Relaxed structures from a DFT study of an In dangling bond (backed by two As and one O) near the interface of HfO2 on In-terminated InAs(001)

They can include metastable forms and reference structures, such as a clean host or a free molecule. Learned potentials proposed many of the starting structures, and made any amorphous part.

A reaction's end (As40H4Hf42In48NO95, net moment 1 μB), relaxed in HSE06:
230
Lattice="12.2171 0 0 0 12.2171 0 -0.5656 0.4822 28.2393" pbc="T T T"
O 0.908 0.744 0.05
In 5.917 3.282 0.231
In 12.066 2.757 0.258
In 8.627 6.887 0.438
In 9.319 11.898 0.452
In 2.885 0.115 0.738
In 2.749 6.55 0.789
As 10.667 7.983 1.63
As 1.212 4.644 1.732
As 7.38 4.909 1.731
As 10.382 1.623 1.849
As 7.367 10.804 1.783
As 4.569 1.697 1.933
As 4.529 8.053 1.873
As 1.318 10.712 2.04
In 11.902 6.243 3.213
In 2.897 3.256 3.259
In 8.867 3.299 3.271
In 9.02 9.305 3.252
In 5.978 0.126 3.428
In 12.002 0.147 3.366
In 5.893 6.356 3.36
In 2.897 9.294 3.515
As 1.345 1.731 4.8
As 10.438 4.749 4.822
As 4.339 4.816 4.835
As 1.265 7.702 4.836
As 7.475 7.845 4.842
As 7.449 1.742 4.886
As 10.436 10.865 4.863
As 4.42 10.876 4.966
In 12.026 3.238 6.322
In 5.872 3.282 6.341
In 11.995 9.311 6.324
In 2.828 0.215 6.367
In 8.957 0.187 6.401
In 2.799 6.268 6.407
In 8.94 6.291 6.357
In 5.954 9.327 6.42
As 1.323 10.839 7.845
As 10.516 1.715 7.874
As 4.315 1.789 7.869
As 1.258 4.777 7.933
As 7.379 4.816 7.885
As 4.356 7.815 7.893
As 10.463 7.811 7.878
As 7.465 10.853 7.95
In 5.841 0.211 9.302
In 8.987 3.307 9.315
In 2.801 3.277 9.445
In 5.856 6.324 9.448
In 2.834 9.338 9.417
In 12.006 12.338 9.366
In 11.97 6.345 9.452
In 8.974 9.281 9.478
As 7.427 1.748 10.712
As 1.237 1.711 10.889
As 10.407 4.838 10.949
As 4.35 10.928 10.873
As 4.285 4.855 10.987
As 7.383 7.803 11.033
As 1.272 7.876 11.003
As 10.623 10.726 10.955
In 8.968 12.371 12.088
In 5.96 3.281 12.252
In 11.923 3.248 12.388
In 5.894 9.479 12.448
In 2.749 12.389 12.375
In 2.718 6.346 12.571
In 8.904 6.288 12.602
In -0.079 9.358 12.761
As 4.41 1.742 13.632
As 10.251 1.699 13.714
As 7.624 10.985 13.804
As 4.026 8.263 13.936
As 7.406 4.555 14.03
As 1.208 4.67 14.04
As 10.484 7.714 14.209
As 1.439 11.076 14.232
H 5.132 7.472 14.749
In 5.88 12.446 15.107
In 3.097 3.27 15.243
In 11.794 0.437 15.32
In 8.552 2.662 15.486
In 11.455 5.58 15.536
In 9.243 9.668 15.533
In 5.945 5.92 15.756
H 6.803 9.091 15.762
In 3.17 9.845 15.986
O 10.042 4.143 16.136
O 4.028 4.946 16.087
O 10.944 10.838 16.069
O 5.033 10.91 16.184
O 6.675 1.709 16.437
O 2.659 1.779 16.55
N 7.375 9.241 16.59
O -0.19 1.994 16.79
H 7.568 8.306 16.956
O 9.399 1.698 17.218
O 1.558 9.273 17.316
O 10.836 8.356 17.596
O 11.749 5.38 17.697
O 8.372 6.596 17.748
Hf -0.323 10.093 17.74
Hf 10.68 3.238 17.841
O 4.162 9.061 17.773
O 5.642 6.27 17.856
Hf 1.434 1.716 18.001
Hf 3.869 5.264 18.107
Hf 5.812 10.299 18.074
Hf 5.857 1.81 18.291
O 4.672 3.327 18.317
O 0.764 11.949 18.264
Hf 10.216 6.725 18.539
O 4.994 12.257 18.463
O 2.264 3.906 18.57
O 7.587 11.376 18.597
O 2.295 6.53 18.679
O 10.129 10.874 18.666
Hf 9.11 0.481 18.842
Hf 2.622 8.669 19.061
O 0.09 3.104 19.195
O 9.706 4.583 19.163
Hf 7.069 6.794 19.191
O 6.924 8.861 19.222
O 7.565 2.001 19.302
Hf 0.768 5.173 19.444
O 2.589 1.246 19.626
O 10.041 2.123 19.671
O 0.443 9.631 19.668
O 2.905 10.57 19.743
Hf 8.65 9.97 19.832
O 9.068 7.766 19.946
O 11.766 6.861 19.981
O 4.334 5.066 20.092
O 7.237 5.029 20.182
O 4.369 7.88 20.172
O 5.36 10.436 20.19
Hf 3.44 3.186 20.256
O 5.028 1.871 20.423
Hf 8.471 3.465 20.368
Hf 1.241 11.522 20.355
Hf 4.274 12.087 20.408
O 11.747 12.531 20.596
O 9.029 11.856 20.797
O 2.117 4.942 20.996
Hf 11.554 2.378 21.115
O 1.862 7.875 21.083
Hf -0.035 8.435 21.266
O 10.242 9.544 21.297
O -0.291 4.521 21.414
Hf 3.479 6.511 21.427
O 6.903 7.283 21.507
Hf 5.65 8.918 21.466
O 1.276 2.53 21.783
O 7.705 9.757 21.767
O 2.672 12.181 21.79
O 5.838 12.327 21.885
O 9.735 3.226 22.018
O 6.98 3.255 22.079
O 8.889 5.848 22.109
Hf 8.904 7.94 22.071
Hf 10.614 11.514 22.123
O 0.424 10.455 22.175
O 3.742 2.914 22.287
Hf 6.922 5.273 22.394
O 5.026 5.626 22.537
Hf 5.507 1.926 22.594
O 11.212 1.182 22.73
O 10.886 7.447 22.675
Hf 10.581 5.09 22.841
O 4.244 8.074 22.759
Hf 1.436 4.468 22.889
Hf 2.335 1.441 23.203
O 5.6 10.11 23.22
Hf 7.169 11.408 23.182
O 2.75 5.884 23.317
O 9.063 12.249 23.458
O 0.106 5.626 23.846
Hf 9.853 1.945 24.004
O 8.635 8.045 24.026
O 4.091 1.037 24.079
O 6.708 1.056 24.091
O 10.876 10.626 24.074
O 11.104 3.516 24.155
O 1.889 3.146 24.312
O 1.047 0.417 24.357
O 6.875 5.334 24.4
Hf 4.539 6.147 24.444
Hf 0.753 10.59 24.388
Hf 4.293 9.253 24.543
O 9.859 5.739 24.717
O 0.409 8.588 24.723
O 2.772 10.577 24.714
Hf 10.622 7.83 24.836
O 8.406 3.023 24.915
O 7.771 10.524 24.981
O 5.783 7.823 25.064
O 3.216 7.652 25.266
O 4.151 4.531 25.412
O 10.661 0.949 25.544
Hf 11.614 4.814 25.735
Hf 7.497 8.575 25.748
Hf 9.625 11.206 25.667
Hf 8.285 4.867 25.922
Hf 7.014 1.821 25.957
Hf 3.918 12.239 25.994
Hf 1.379 7.375 26.122
O 9.729 9.138 26.064
O 5.053 10.43 26.061
O 1.406 5.344 26.182
Hf 0.368 1.006 26.301
Hf 2.561 3.665 26.286
O 11.566 6.82 26.271
O 0.266 11.118 26.34
O 2.447 1.445 26.495
O 0.297 3.131 26.588
O 8.235 0.491 26.655
O 5.293 1.242 26.672
O 8.113 6.752 26.652
O 6.928 3.626 26.997
O 10.065 4.337 26.991
H 2.902 6.717 27.445
O 6.931 8.895 27.683
O 10.109 11.187 27.681
O 1.021 8.459 27.763
O 3.518 11.497 27.863
O 3.41 4.06 27.975
In -0.376 10.037 28.186
In 5.191 10.114 28.216
